First-principles data

LDA (VWN) gives HfZrAl$_{4}$ in No. 216 a density of states within about 0.4 eV of the Fermi energy of 0.383 states/eV per atom. HSE06 hybrid DFT gives La2Cu3Pd3Ni4 in Cmmm a density of states within about 0.4 eV of the Fermi energy of 0.353 states/eV per atom. DFT (PBEsol) predicts that Pb replacing In in TiCu$_{9}$In$_{2}$ in No. 166 (1/8 substitution) has a density of states within about 0.4 eV of the Fermi energy of 0.521 states/eV per atom. DFT (PBEsol) predicts that CoCuAl12 in Cmmm has a density of states within about 0.4 eV of the Fermi energy of 0.393 states/eV per atom and a mixing enthalpy with respect to I4/mmm CuAl$_{6}$ and I4/mmm CoAl$_{6}$ of 5.913 meV/atom. DFT (PBEsol) gives a neutral native La interstitial in La$_{2}$Rh$_{2}$Au in No. 127 (30 atoms per supercell) a density of states within about 0.4 eV of the Fermi energy of 0.625 states/eV per atom. DFT (PBEsol) gives a neutral Sb antisite on the Au site in Sr$_{2}$Au$_{2}$Sb in No. 12 (30 atoms per supercell) (remark: doubtful: it relaxed to a cell whose proportions differ from the given one's by over 8%) a density of states within about 0.4 eV of the Fermi energy of 0.447 states/eV per atom. OFR2 predicts that TiV$_{2}$Sn in No. 131 has a density of states within about 0.4 eV of the Fermi energy of 1.410 states/eV per atom. r2SCAN meta-GGA predicts that As replacing Sn (next to 2 Ge and 2 Sn) in Si$_{2}$GeSn in No. 25 (1/8 substitution) has a density of states within about 0.4 eV of the Fermi energy of 0.155 states/eV per atom. HSE06 hybrid DFT predicts that Os replacing Ru in RuSn$_{2}$ in No. 140 (x_Os = 25%) has a density of states within about 0.4 eV of the Fermi energy of 0.448 states/eV per atom. HSE06 hybrid DFT predicts that a neutral Hf vacancy (next to 8 Zn) in Hf$_{4}$IrZn$_{3}$ in No. 47 (32 atoms per supercell) has a density of states within about 0.4 eV of the Fermi energy of 0.369 states/eV per atom. r2SCAN+D3(BJ) predicts that Ta2WMoS8 in P3m1 (remark: doubtful: the cell's symmetry or starting geometry may have kept it from a lower structure) has a density of states within about 0.4 eV of the Fermi energy of 0.318 states/eV per atom. r2SCAN meta-GGA gives Si substituting for Bi in Ti3Bi in Pm-3n (1 in 8) a density of states within about 0.4 eV of the Fermi energy of 1.302 states/eV per atom. HSE06 hybrid DFT predicts that a neutral N vacancy (site 2 of 3) in ScHf$_{4}$N$_{5}$ in No. 166 (30 atoms per supercell) has a density of states within about 0.4 eV of the Fermi energy of 0.238 states/eV per atom. DFT (PBEsol) gives Pb replacing Al in Ti$_{2}$IrPtCu$_{2}$Al$_{2}$ in No. 115 (1/8 substitution) a density of states within about 0.4 eV of the Fermi energy of 0.496 states/eV per atom. DFT (PBEsol) predicts that Si replacing Al (4-fold site) in Ba$_{3}$Sr$_{2}$Al$_{5}$Sn in No. 187 (1/20 substitution) has a density of states within about 0.4 eV of the Fermi energy of 0.477 states/eV per atom. r2SCAN meta-GGA predicts that Pd replacing Hf in B1 HfC (1/16 substitution) has a density of states within about 0.4 eV of the Fermi energy of 0.139 states/eV per atom. MS-PBEl predicts that As replacing Si (site 1 of 5) in VMo$_{4}$Si$_{10}$ in No. 139 (x_As = 10%) has a density of states within about 0.4 eV of the Fermi energy of 0.156 states/eV per atom. r2SCAN+SOC predicts that Pd3PtCd2 in P4/mmm has a density of states within about 0.4 eV of the Fermi energy of 0.646 states/eV per atom. r2SCAN+rVV10 predicts that Bi replacing Se (site 1 of 6) in TaMo$_{3}$Se$_{6}$Te$_{2}$ in No. 156 (1/18 substitution) has a density of states within about 0.4 eV of the Fermi energy of 0.339 states/eV per atom, a spin polarization near the Fermi level of -2.27 %, a net magnetic moment of the simulation cell (spin only) of 2.188 μB and a maximum atom-resolved spin moment of 0.369 μB. DFT (PBEsol) gives Zr$_{5}$Te$_{6}$ in No. 164 a density of states within about 0.4 eV of the Fermi energy of 0.592 states/eV per atom. r2SCAN meta-GGA gives Pb replacing Al (site 4 of 4) in ScHf$_{2}$Al$_{9}$ in No. 123 (1/36 substitution) a density of states within about 0.4 eV of the Fermi energy of 0.368 states/eV per atom. r2SCAN meta-GGA predicts that Ru substituting for Nb in A15 Nb3Si in Pm-3n (1 in 24) has a density of states within about 0.4 eV of the Fermi energy of 0.908 states/eV per atom. r2SCAN+D3(BJ)-ATM gives TaVW$_{4}$Mo$_{2}$ in No. 115 a density of states within about 0.4 eV of the Fermi energy of 0.430 states/eV per atom. DFT (PBEsol) predicts that Zr replacing W in WCoPt$_{2}$ in No. 139 (1/9 substitution) has a density of states within about 0.4 eV of the Fermi energy of 0.971 states/eV per atom, a spin polarization near the Fermi level of -27.27 %, a net magnetic moment of the simulation cell (spin only) of 5.891 μB and a maximum atom-resolved spin moment of 1.068 μB.